Calculated properties

At the transition-state theory on r2SCAN+rVV10 level, a single Bi adatom on 1L-MoSe2 (remark: this method missed its lab check on barriers; only a scale, as the barrier is under 3 kT) shows a hopping rate per path in the easiest direction at 25 °C of 1.9e+11 s⁻¹, a hopping rate per path in the easiest direction at 100 °C of 2.3e+11 s⁻¹, a hopping rate per path in the easiest direction at 250 °C of 2.8e+11 s⁻¹ and a hopping rate per path in the easiest direction at 400 °C of 3.2e+11 s⁻¹.

According to transition-state theory on r2SCAN+rVV10 with rev-vdW-DF2's prefactor, an individual germanium atom on otherwise adsorbate-free W2N(001) with a tetragonal β-Mo2N-type lattice (remark: this method missed its lab check on barriers; the slab's magnetism may be an artefact; the surface is metastable, as it has a lower form) has a hopping rate per path in the easiest direction at 25 °C of 4.9e-14 s⁻¹, a hopping rate per path in the easiest direction at 100 °C of 8.1e-09 s⁻¹, a hopping rate per path in the easiest direction at 250 °C of 0.0071 s⁻¹ and a hopping rate per path in the easiest direction at 400 °C of 14 s⁻¹.

At the transition-state theory on r2SCAN+rVV10 level, a lone tungsten adatom on a pseudomorphic Pt monolayer film on Ir(111) (remark: not checked against measurements; the added element's arrangement is assumed; the prefactor is assumed, and may be tenfold off) shows a hopping rate per path in the easiest direction at 25 °C of 6.4e+07 s⁻¹, a hopping rate per path in the easiest direction at 100 °C of 8.1e+08 s⁻¹, a hopping rate per path in the easiest direction at 250 °C of 1.6e+10 s⁻¹ and a hopping rate per path in the easiest direction at 400 °C of 8.7e+10 s⁻¹.

At the transition-state theory on r2SCAN+rVV10 with rev-vdW-DF2's prefactor level, an isolated Sn adatom on θ-TaN (0001) whose next N sites are all taken by NH (remark: this method missed its lab check on barriers; the program warned about an electronic state; the slab's magnetism may be an artefact; an idealized termination) shows a hopping rate per path in the easiest direction at 25 °C of 10000 s⁻¹, a hopping rate per path in the easiest direction at 100 °C of 520000 s⁻¹, a hopping rate per path in the easiest direction at 250 °C of 4.8e+07 s⁻¹ and a hopping rate per path in the easiest direction at 400 °C of 5.8e+08 s⁻¹.

At the transition-state theory on HSE06//r2SCAN+rVV10 with r2SCAN+rVV10's prefactor level, an isolated Co adatom on monolayer WS2 under 3% biaxial tensile strain (remark: the same calculation in r2SCAN+rVV10 missed its lab check on barriers) shows a hopping rate per path in the easiest direction at 25 °C of 190 s⁻¹, a hopping rate per path in the easiest direction at 100 °C of 23000 s⁻¹, a hopping rate per path in the easiest direction at 250 °C of 5.4e+06 s⁻¹ and a hopping rate per path in the easiest direction at 400 °C of 1.1e+08 s⁻¹.

According to transition-state theory on HSE06//r2SCAN+rVV10 with r2SCAN+rVV10's prefactor, a single Na adatom on monolayer 1T-PtS2 (remark: the same calculation in r2SCAN+rVV10 missed its lab check on barriers; the program warned about an electronic state; may depend on the cell and k-mesh; only a scale, as the barrier is under 3 kT) has a hopping rate per path in the easiest direction at 100 °C of 1.5e+11 s⁻¹, a hopping rate per path in the easiest direction at 250 °C of 3.3e+11 s⁻¹ and a hopping rate per path in the easiest direction at 400 °C of 5.2e+11 s⁻¹.

At the transition-state theory on PBEsol with r2SCAN+rVV10's prefactor level, a single Mn adatom on the Re(0001) surface (remark: the same calculation in r2SCAN+rVV10 missed its lab check on barriers; only a scale, as the barrier is under 3 kT) shows a hopping rate per path in the easiest direction at 100 °C of 1e+11 s⁻¹, a hopping rate per path in the easiest direction at 250 °C of 2.3e+11 s⁻¹ and a hopping rate per path in the easiest direction at 400 °C of 3.6e+11 s⁻¹.

At the transition-state theory on HSE06//r2SCAN+rVV10 with r2SCAN+rVV10's prefactor level, a single Ge atom adsorbed on monolayer 1T-SnS2 (remark: the same calculation in r2SCAN+rVV10 missed its lab check on barriers; may depend on the cell and k-mesh) shows a hopping rate per path in the easiest direction at 25 °C of 1.1e+07 s⁻¹, a hopping rate per path in the easiest direction at 100 °C of 1.4e+08 s⁻¹, a hopping rate per path in the easiest direction at 250 °C of 2.6e+09 s⁻¹ and a hopping rate per path in the easiest direction at 400 °C of 1.3e+10 s⁻¹.

According to transition-state theory on r2SCAN+rVV10 with PBEsol's prefactor, a single adsorbed nickel atom on (111)-oriented platinum strained 1.5% in biaxial tension (remark: not checked against measurements; the slab's magnetism may be an artefact) has a hopping rate per path in the easiest direction at 25 °C of 2.6e+08 s⁻¹, a hopping rate per path in the easiest direction at 100 °C of 1.8e+09 s⁻¹, a hopping rate per path in the easiest direction at 250 °C of 1.6e+10 s⁻¹ and a hopping rate per path in the easiest direction at 400 °C of 5.2e+10 s⁻¹.

According to transition-state theory on RPBE with r2SCAN+rVV10's prefactor, a single Sn adatom on the Mo(211) surface (remark: the same calculation in r2SCAN+rVV10 missed its lab check on barriers) has a hopping rate per path in the easiest direction at 25 °C of 5.8e+06 s⁻¹, a hopping rate per path in the easiest direction at 100 °C of 7.4e+07 s⁻¹, a hopping rate per path in the easiest direction at 250 °C of 1.4e+09 s⁻¹ and a hopping rate per path in the easiest direction at 400 °C of 6.8e+09 s⁻¹.

According to transition-state theory on PBEsol with r2SCAN+rVV10's prefactor, a single adsorbed titanium atom on (111)-oriented copper strained 3% in biaxial tension (remark: not checked against measurements; only a scale, as the barrier is under 3 kT) has a hopping rate per path in the easiest direction at 25 °C of 7.2e+11 s⁻¹, a hopping rate per path in the easiest direction at 100 °C of 8.8e+11 s⁻¹, a hopping rate per path in the easiest direction at 250 °C of 1.1e+12 s⁻¹ and a hopping rate per path in the easiest direction at 400 °C of 1.2e+12 s⁻¹.

At the transition-state theory on r2SCAN+rVV10 level, a single Mn adatom on clean GaAs(110) (remark: this method missed its lab check on barriers) shows a hopping rate per path in the easiest direction at 25 °C of 1.5e+06 s⁻¹, a hopping rate per path in the easiest direction at 100 °C of 2.6e+07 s⁻¹, a hopping rate per path in the easiest direction at 250 °C of 6.8e+08 s⁻¹ and a hopping rate per path in the easiest direction at 400 °C of 4.1e+09 s⁻¹.

At the transition-state theory on r2SCAN+rVV10 level, a single Ir adatom on 1L-MoS2 (remark: this method missed its lab check on barriers; the prefactor is assumed, and may be tenfold off) shows a hopping rate per path in the easiest direction at 25 °C of 2.6e-06 s⁻¹, a hopping rate per path in the easiest direction at 100 °C of 0.016 s⁻¹, a hopping rate per path in the easiest direction at 250 °C of 370 s⁻¹ and a hopping rate per path in the easiest direction at 400 °C of 100000 s⁻¹.

According to transition-state theory on r2SCAN+rVV10 with PBEsol's prefactor, a single Pt adatom on the Zr(0001) surface (remark: this method missed its lab check on barriers; the slab's magnetism may be an artefact) has a hopping rate per path in the easiest direction at 25 °C of 4.4e+06 s⁻¹, a hopping rate per path in the easiest direction at 100 °C of 6.3e+07 s⁻¹, a hopping rate per path in the easiest direction at 250 °C of 1.3e+09 s⁻¹ and a hopping rate per path in the easiest direction at 400 °C of 7e+09 s⁻¹.

According to transition-state theory on rev-vdW-DF2 with r2SCAN+rVV10's prefactor, an isolated Ir adatom on monolayer WSe2 under 3% biaxial tensile strain (remark: the same calculation in r2SCAN+rVV10 missed its lab check on barriers) has a hopping rate per path in the easiest direction at 25 °C of 2.1e-09 s⁻¹, a hopping rate per path in the easiest direction at 100 °C of 5e-05 s⁻¹, a hopping rate per path in the easiest direction at 250 °C of 5.0 s⁻¹ and a hopping rate per path in the easiest direction at 400 °C of 2900 s⁻¹.

According to transition-state theory on r2SCAN+rVV10, a single In adatom on bare MgO(100) (remark: this method missed its lab check on barriers; the search for paths was incomplete; only a scale, as the barrier is under 3 kT) has a hopping rate per path in the easiest direction at 25 °C of 1.6e+11 s⁻¹, a hopping rate per path in the easiest direction at 100 °C of 2.2e+11 s⁻¹, a hopping rate per path in the easiest direction at 250 °C of 3.1e+11 s⁻¹ and a hopping rate per path in the easiest direction at 400 °C of 3.9e+11 s⁻¹.

At the transition-state theory on HSE06//r2SCAN+rVV10 with r2SCAN+rVV10's prefactor level, a single Pt adatom on monolayer 1T-PtSe2 (remark: the same calculation in r2SCAN+rVV10 missed its lab check on barriers; only a scale, as the barrier is under 3 kT) shows a hopping rate per path in the easiest direction at 100 °C of 7e+10 s⁻¹, a hopping rate per path in the easiest direction at 250 °C of 1.6e+11 s⁻¹ and a hopping rate per path in the easiest direction at 400 °C of 2.6e+11 s⁻¹.

According to transition-state theory on PBEsol, an isolated W adatom on 2 ML of pseudomorphic Ti on Ta(110) (remark: not checked against measurements; a lower route may have been missed; the program warned about an electronic state; the added element's arrangement is assumed) has a hopping rate per path in the easiest direction at 25 °C of 26000 s⁻¹, a hopping rate per path in the easiest direction at 100 °C of 1.1e+06 s⁻¹, a hopping rate per path in the easiest direction at 250 °C of 8.5e+07 s⁻¹ and a hopping rate per path in the easiest direction at 400 °C of 9.4e+08 s⁻¹.

At the transition-state theory on r2SCAN+rVV10 level, a single Pt adatom on clean NiAl(110) (remark: this method missed its lab check on barriers) shows a hopping rate per path in the easiest direction at 25 °C of 1100 s⁻¹, a hopping rate per path in the easiest direction at 100 °C of 77000 s⁻¹, a hopping rate per path in the easiest direction at 250 °C of 1e+07 s⁻¹ and a hopping rate per path in the easiest direction at 400 °C of 1.6e+08 s⁻¹.

According to transition-state theory on PBEsol, a single Si adatom on the Pd(100) surface (remark: the same calculation in r2SCAN+rVV10 missed its lab check on barriers) has a hopping rate per path in the easiest direction at 25 °C of 4e-17 s⁻¹, a hopping rate per path in the easiest direction at 100 °C of 3.1e-11 s⁻¹, a hopping rate per path in the easiest direction at 250 °C of 0.00016 s⁻¹ and a hopping rate per path in the easiest direction at 400 °C of 0.87 s⁻¹.

At the transition-state theory on r2SCAN+rVV10 level, an isolated Al adatom on Al(111) with in-surface Pd at a concentration of 1/4 ML (remark: not checked against measurements; the added element's arrangement is assumed) shows a hopping rate per path in the easiest direction at 25 °C of 8700 s⁻¹, a hopping rate per path in the easiest direction at 100 °C of 540000 s⁻¹, a hopping rate per path in the easiest direction at 250 °C of 6.1e+07 s⁻¹ and a hopping rate per path in the easiest direction at 400 °C of 8.3e+08 s⁻¹.

At the transition-state theory on RPBE with r2SCAN+rVV10's prefactor level, a single Ni_ad on TiN(111) + 1 ML O (adlayer at the next N lattice positions) (remark: the same calculation in r2SCAN+rVV10 missed its lab check on barriers; an idealized termination) shows a hopping rate per path in the easiest direction at 25 °C of 9.4e+07 s⁻¹, a hopping rate per path in the easiest direction at 100 °C of 8.5e+08 s⁻¹, a hopping rate per path in the easiest direction at 250 °C of 1e+10 s⁻¹ and a hopping rate per path in the easiest direction at 400 °C of 4.2e+10 s⁻¹.

According to transition-state theory on r2SCAN+rVV10, a single Si adatom on the Zn(0001) surface (remark: this method missed its lab check on barriers; only a scale, as the barrier is under 3 kT) has a hopping rate per path in the easiest direction at 400 °C of 3.7e+11 s⁻¹.

At the transition-state theory on PBEsol with r2SCAN+rVV10's prefactor level, a single Au adatom on the Ag(100) surface (remark: the same calculation in r2SCAN+rVV10 missed its lab check on barriers) shows a hopping rate per path in the easiest direction at 25 °C of 6.6 s⁻¹, a hopping rate per path in the easiest direction at 100 °C of 1300 s⁻¹, a hopping rate per path in the easiest direction at 250 °C of 580000 s⁻¹ and a hopping rate per path in the easiest direction at 400 °C of 1.7e+07 s⁻¹.